First-principles data

PBE gives triclinic SnGeSi₂O₈ [P1, no. 1] an E_mix (ref. GeSiO₄ and SnSiO₄, both P21) of -0.692 meV per atom.